- NaH4F5 (space group I41/a): r²SCAN + SOC r2SCAN-calculated gap including spin-orbit effects 8.38 eV